compound & symmetry & system & functional & remark & result \\
\hline
clean Ru(0001) compared with amorphous SiO$_{2}$ with an OH density of 4.1 nm⁻² & - & initial uptake of RuO4 after the inhibitor trimethoxy(propyl)silane (100 Pa; a layer with a one-molecule gap in each cell wherever it stays), gas-phase precursor at a pressure of 10 Pa & transition-state theory on r²SCAN+rVV10 (no better than guessing on published processes) & this method missed its lab check on sticking probabilities; first steps on ideal surfaces, not a film's selectivity; one patch of a glass that a learned potential made; the limits are for a further step that takes 1 s or no time; the slab has a lower form; this approach missed its lab check on selectivity; uptake on Ru(0001) may be too high & lower bound on log10 of the ratio of uptake rates, Ru(0001) to SiO$_{2}$, at 150 °C 11.3; lower bound on log10 of the ratio of uptake rates, Ru(0001) to SiO$_{2}$, at 250 °C 10.0; lower bound on log10 of the ratio of uptake rates, Ru(0001) to SiO$_{2}$, at 350 °C 9.1; upper bound for the uptake rate on Ru(0001) relative to that on SiO$_{2}$, as log10, at 150 °C 23.4; upper bound for the uptake rate on Ru(0001) relative to that on SiO$_{2}$, as log10, at 250 °C 22.0; upper bound for the uptake rate on Ru(0001) relative to that on SiO$_{2}$, as log10, at 350 °C 21.1 \\
non-crystalline SiO$_{2}$ with 4.1 surface OH groups per square nanometer & - & reaction Ru(tmm)(CO)3 → Ru(tmm)(CO)2* + CO (Ru(tmm)(CO)3 = tricarbonyl(trimethylenemethane)ruthenium) at a full inhibitor layer of HCOOH (bound by HCOOH + OH* → CHO2* + H2O; 4.1 per nm²), lateral cell area 1.45 nm², under 10 Pa of gas & transition-state theory on optB88-vdW//r²SCAN+rVV10 & not checked against measurements; an unconfirmed saddle; one patch of a glass that a learned potential made; the slab has a lower form; with estimated vibrations & Arrhenius activation energy of the reaction from the adsorbed state at 250 °C 1.63 eV; log10 of the first-order rate constant for reaction of the adsorbed species, in s⁻¹, at 250 °C -3.8; decadic logarithm of the reverse reaction rate constant, k in s⁻¹, at 250 °C 12.1; log10 of the reaction probability at 250 °C -16.0 \\
elementary step Ti(CH$_{3}$)Cl$_{3}$* + AlH$_{2}$* → Ti(CH$_{3}$)Cl$_{2}$* + AlH$_{2}$Cl* on the Al-terminated (110) surface of γ-TiAl & - & - & harmonic transition-state theory on r²SCAN+rVV10//rev-vdW-DF2 & the same calculation in rev-vdW-DF2 missed its lab check on barriers; a bond is so stretched that an adsorbate may be little more than its pieces; the energy of spin polarization is rev-vdW-DF2's; the slab's lower magnetic state isn't used & 300 °C reverse rate constant per site at unit coverages, log10(k/s⁻¹) 9.2 \\
tetragonal Mo$_{3}$B$_{2}$ & P4/mbm, #127 & - & r2SCAN meta-GGA & not checked against measurements & (ħω_p,a)² 37.4 eV²; cc component of the squared intraband plasma frequency, (ħω_p,cc)² 26.4 eV² \\
a-InGaZnO (In:Ga:Zn = 1:3:6) & - & H atom (neighbours Zn at 1.67 Å (which has 3 O), In at 2.32 Å (5 O); nearest O at 2.72 and 2.74 Å) at an O vacancy holding one H (charge 0; as H on metal; the missing O was bonded to 1 In, 2 Ga and 1 Zn; nearest metals Ga at 1.7 Å, Ga at 1.9 Å, Zn at 1.9 Å, In at 2.6 Å and Ga at 3.2 Å) & HSE06 on r²SCAN geometries & a learned potential made the glass; this form is never the stable one in HSE06 & atomic s spin population ρ$_{s}$ in the PAW sphere 0.056 electrons \\
aqueous cleavage of the Si-O bond of SiF-O at a corner of the cage Si4O6, whose other corners bear H (a cluster model of SiO2) by OH⁻ & - & explicit solvation by 3 further H2O, 1 mol dm⁻³ etchant, by an associative mechanism & LC-ωPBE-D3(BJ)/SMD//B3LYP-D4 & this method missed its lab check & ΔG‡ at 25 °C (maximum rise in G from the reactants or any prior minimum) 42.6 kJ/mol; lg(k/s⁻¹) per bond from Eyring theory at 25 °C and c(etchant) = 1 mol/L 5.3 \\
cubic Cu & Fm$\bar{3}$m, #225 & Cl-S complex formed by replacing two Cu atoms with one Cl and one S, supercell, N$_{sites}$ = 108 & r2SCAN meta-GGA & the two sharing one site, which wasn't tried, may be lower & distance between the chlorine and sulfur atoms in the most energetically favorable arrangement found 3.03 Å \\
Ni substituting for one Ru atom 3.9 Å beneath the stepped Ru(10$\bar{1}$5) surface & - & - & r²SCAN+rVV10 on rescaled rev-vdW-DF2 geometries & the same calculation in rev-vdW-DF2 missed its lab check on pure metals & Ni-for-Ru replacement energy (reference states: ferromagnetic solid for Ni, elemental solid for Ru) 0.43 eV \\